Computed values

Compound & Symmetry & System & Method & Density of states within about 0.2 eV of the Fermi level [states/eV per atom] \\
\hline
Ba1 Co2 Ga5 & Immm & (100) surface, slab thickness = 10.1 Å & DFT-PBEsol & 0.679 \\